According to r2SCAN+rVV10, the reaction O-AlH2(NEtMe2)* + NH3 → O-AlH(NH2)(NEtMe2)* + H2 (co-reactant's ligand exchange; following O-H* + AlH3(NEtMe2) → O-AlH2(NEtMe2)* + H2; the grafted Al is bonded to one O of the surface) on α-cristobalite SiO2(101) with 4.9 single silanols per nm² (1.63 nm² cell) (remark: charges from the smooth valence density) has a Bader charge of the reacting O atom at the transition state of -1.52 e, a Bader charge of the reacting Al atom at the transition state of 2.39 e and a Bader charge of the reacting N atom at the transition state of -1.47 e.